DFT results

1. hydroxylated wurtzite ZnO(0001), with 5.6 bridging OH per nm², surface Zn atom (bonded to 3 O, and to Br of the adsorbate; 1.1 Å below the adsorbate-free surface's top heavy atom; one of 2 alike) beside the adsorbed product of the step O-H* + SnBr4 → O-SnBr3* + HBr, coverage 0.92 per nm²: r2SCAN+rVV10 (remark: the slab has an unscreened polarization field; the product may have lower forms) min. Zn-O bond distance 1.98 angstrom, d_max(Zn–O) 2.06 angstrom, bond length between surface Zn and adsorbate Br 2.64 angstrom
2. amorphous InGaZnO4 with 6.9 OH per nm², surface Zn atom (bonded to 4 O; 2.5 Å below the adsorbate-free surface's top heavy atom) beside the adsorbed product of the step O-AlEt2* + H2O → O-AlEt(OH)* + C2H6 (earlier: AlEt3 monomer binds at O-H and loses Et as C2H6), coverage 0.86 per nm²: r2SCAN+rVV10 (remark: one small patch, and a learned potential made the glass; the surface is metastable, as it has a lower form; the product may have lower forms) min. Zn-O bond distance 1.88 angstrom, d_max(Zn–O) 2.04 angstrom